DFT results

* organosilicate glass (SiCOH) with two methyl groups to three Si (modelled as Si27C18O45H54), reaction Si-O + HF → Si-F + H-O of one molecule with one Si-O bond, at one 1.63 Å bond picked as typical, with the attacked Si bonded to 3 O and 1 C, and the leaving O to 2 Si at an angle of 148° to the bond, with the molecule beside it, before it reacts: r2SCAN+rVV10 (remark: the glass is a bond-switching model) Bader charge on Si at the site of attack 3.16 e, leaving O Bader charge -1.62 e, Bader effective charge of the F atom originating from the molecule -0.80 e, Bader effective charge of the H atom that undergoes transfer 0.75 e
* cubic GaP, C_Ga defect: r2SCAN with HSE06 band edges (remark: this method missed its lab check) (+/0) thermodynamic transition level above the valence band edge 1.01 eV, (+/0) thermodynamic transition level below the conduction band edge 1.25 eV, (0/-) thermodynamic transition level above the valence band edge 1.38 eV, (0/-) thermodynamic transition level below the conduction band edge 0.88 eV [observed: GaP (F-43m): defect level above the valence band 0.054 eV (for C, acceptor)]
* clean MgO(100) slab, Si atom (bonded to 3 Cl and Si, and to O of the surface) of intact adsorbed Si2Cl6, coverage 0.71 × 10¹⁴ cm⁻²: r2SCAN ΔSCF on r2SCAN+rVV10 geometries (remark: not checked against measurements; a bond of the surface opens) ΔBE(Si 2p3/2) vs. Si bonded to 3 Cl and Si in Si2Cl6(g) -2.03 eV, initial-state Si 2p3/2 CLS vs. Si with 3 Cl and one Si as nearest neighbors in Si2Cl6 vapor -1.03 eV, relaxation contribution to the Si 2p3/2 chemical shift, referenced to silicon bonded to 3 Cl and one Si in the free Si2Cl6 molecule -1.00 eV
* polar Pca2₁ phase of ZrO2 with 3.12 cat.% C, stress-free, one SQS (Zr31CO64), homogeneous switching, polar layers become spacers and spacers become polar: r2SCAN+rVV10 cell volume per cation at the saddle point 34.37 Å³, calculated electronic band gap (at the transition state) 4.4 eV